Simulation summary

HSE06-D3(BJ)//r2SCAN+rVV10 run on silicon (100)-(2×1) with a single fluorine on each dimer atom, etch step (*Si)GeF3 + F2(g) → *SiF + GeF4(g) (F2 breaking the last Ge-Si back bond; once the site has reacted with 2 F2; Ge in place of the reacting Si atom), periodic surface cell, 1.18 nm² in area (remark: not checked against measurements) finished: initial-state adsorption energy E_ads (negative values indicate binding) = -0.03 eV, E_rxn, isolated reactants to isolated products = -6.13 eV
HSE06-D3(BJ)//r2SCAN+rVV10 run on α-cristobalite SiO2(101) with 4.9 single silanols per nm², etch step (*O)3SiF + HCl(g) → (*O)2SiClF + *OH (HCl breaking the Si-O back bond), 1.63 nm² cell (remark: not checked against measurements) finished: initial-state adsorption energy E_ads (negative values indicate binding) = -0.49 eV, reaction energy ΔE_r from the isolated reactants to the product = 0.80 eV, reaction energy from the separated reactants to the product, at the best site found = 0.11 eV
rev-vdW-DF2//r2SCAN+rVV10 run on Si(001) surface with a 2×1 surface unit cell and Cl termination, reaction PH3(g) + Cl* → PH2* + HCl(g) (exchange with a surface group; the two bonds swap partners) at a surface Ge atom next to Si, slab model with a 2.36 nm² lateral cell (remark: not checked against measurements) finished: binding energy before reaction (negative if bound) = -0.13 eV, energy of reaction between isolated reactants and isolated products = 0.17 eV, energy change from separated reactants to products still adsorbed on the surface = 0.46 eV
r2SCAN+rVV10 run on β-Si3N4(0001) surface with 6.0 NH2/nm² and 6.0 NH/nm², reaction N-SiH2I* + N → N-SiHI* + NH (hydrogen abstraction by a radical; following N-H* + SiH2I2 → N-SiH2I* + HI; the grafted Si is bonded to one NH of the surface), simulation box cross-sectional area: 1.50 nm2 (remark: not checked against measurements; no other adsorption site was searched) finished: initial-state adsorption energy ΔE_ads (negative if energetically favourable) = -0.11 eV